First-principles data

1. W-Ir-Ga compound WIr2Ga (P4/mmm, #123), (110)-oriented surface, t_film = 4.0 Å: PBEsol E_surf 2.79 J m⁻²
2. Ti-Cr compound Ti2Cr (I4/mmm, #139), (101)-oriented surface, t_film = 14.5 Å: LDA calculated VBM–CBM gap 0.00 eV
3. Nb-Cu-Zn compound Nb2CuZn3 (P63/mmc, #194): PBEsol D(E) averaged from about 0.4 eV below to about 0.4 eV above EF 0.842 states/eV per atom
4. HgPoSe2 (C2/m, #12), 2D sheet, 3 layers thick: revTPSS ionisation energy 4.91 eV
5. TiAu4 (C2/m), Bi substituting for Ti, 1 in 6: r²SCAN lattice constant a 9.323 Å, lattice constant b 4.008 Å, c-axis lattice parameter 6.612 Å, mean distance between the dopant and its 12 nearest neighbours 3.002 Å, relative variation of the volume per atom 2.817 %
6. mercury nitride (HgN2) (C2/m, #12): r²SCAN formation enthalpy 0.06 eV/atom
7. titanium tin nitride (Ti2SnN) (P63/mmc, #194): PET-OMAD-S (machine-learned potential) volume per atom 14.0 Å³ per atom
8. Zr-Cr-Zn compound Zr2CrZn (P4/mmm, #123), Fe dopant on a Cr site, 1 out of 8: PBEsol D(E) averaged from about 0.4 eV below to about 0.4 eV above EF 1.028 states/eV per atom, spin polarization near the Fermi level -12.48 %, total spin magnetic moment of the cell 3.265 Bohr magnetons, maximum atom-resolved spin moment 0.706 Bohr magnetons
9. titanium germanide (TiGe2), slab cut parallel to the (0001) plane, thickness of about 11 Å, with substitution of the outermost Ti by Ta: HSE12s work function φ 4.26 eV
10. U2AsN2 (P-3m1), (11-20) surface, 3.8 Å film: optB86b-vdW+SOC (remark: doubtful: the cells may be in different spin or electronic states, so their differences needn't come from the stated change) net magnetization 0.47 μ_B/atom
11. silver mercury tin selenide (Ag2HgSnSe4) (Pmn21, #31), Mo dopant on an Ag site, 1 out of 8: PBEsol total spin magnetic moment of the cell 1 Bohr magnetons, maximum atom-resolved spin moment 0.518 Bohr magnetons
12. La3FeC3 (Cmcm): PBEsol longitudinal wave velocity of the polycrystalline aggregate 4.322 km/s, polycrystalline shear wave velocity 1.841 km/s, θD from elastic constants 237.4 K